Calculated properties

crystal, symmetry, case, functional, remark, result
AgPbSeF, P4/nmm, "+2% biaxial strain in the (001) plane, other dimensions held", hybrid DFT (HSE06), -, mean nearest-neighbour distance 2.690 Å; smallest first-neighbour distance of fluorine 2.582 Å; longest F–neighbour distance in the first coordination sphere 2.582 Å
O1-NiO2, P-3m1, +1.12% shear strain between [11-20] and [1-100], HSE06+D3, -, mean nearest-neighbour distance 1.843 Å; smallest first-neighbour distance of nickel 1.843 Å; longest Ni–neighbour distance in the first coordination sphere 1.850 Å
Mg₂PbZnTe₄, "Pm, No. 6", at the lattice parameters of Mg₂HgZnTe₄, hybrid DFT (HSE06), -, mean nearest-neighbour distance 2.709 Å; ⟨d⟩ from the Pb site to its 4 NNs 3.006 Å
RbCuGaF₆, "P312, No. 149", -, DFT (r2SCAN), doubtful: two programs disagree under PBEsol, mean nearest-neighbour distance 2.020 Å; ⟨d⟩ from the Ga site to its 6 NNs 1.909 Å
BiGaAs2, R3m, on the lattice of BiSbAs2, rev-vdW-DF2, -, mean nearest-neighbour distance 2.639 Å; ⟨d⟩ from the Ga site to its 3 NNs 2.463 Å
L12 TaCo₃, -, +0.75% [001]/[110] shear strain, DFT (r2SCAN), -, mean nearest-neighbour distance 2.541 Å; smallest first-neighbour distance of tantalum 2.541 Å; longest Ta–neighbour distance in the first coordination sphere 2.554 Å
orthorhombic SiS2, Ibam, "+2% uniaxial strain along [001], other dimensions held", HSE06+D3, -, mean nearest-neighbour distance 2.134 Å; smallest first-neighbour distance of sulfur 2.134 Å; longest S–neighbour distance in the first coordination sphere 2.134 Å
wurtzite-derived Zn₂PN₃, -, "+2% biaxial strain in (001), no Poisson relaxation", hybrid DFT (HSE06), -, mean nearest-neighbour distance 1.774 Å; smallest first-neighbour distance of nitrogen 1.621 Å; longest N–neighbour distance in the first coordination sphere 1.718 Å
In3Al2P2N2As, Pm, "+3% uniaxial strain along [001], other dimensions held", DFT (r2SCAN), -, mean nearest-neighbour distance 2.215 Å; smallest first-neighbour distance of aluminum 1.906 Å; longest Al–neighbour distance in the first coordination sphere 2.497 Å
SrHfTeO6, P312, on the lattice of SrPtTeO6, DFT (r2SCAN), -, mean nearest-neighbour distance 2.001 Å; ⟨d⟩ from the Hf site to its 6 NNs 2.058 Å
USbBi, "P4/nmm, No. 129", "+3.6% biaxial strain in (100), no Poisson relaxation", DFT-PBEsol, -, mean nearest-neighbour distance 3.144 Å; smallest first-neighbour distance of bismuth 3.127 Å; longest Bi–neighbour distance in the first coordination sphere 3.898 Å
Ca₃RuFe₂O₉, "P4/mmm, No. 123", at the lattice parameters of Sr₃RuFe₂O₉, DFT-PBEsol, -, mean nearest-neighbour distance 2.044 Å; ⟨d⟩ from the Ca site to its 12 NNs 2.723 Å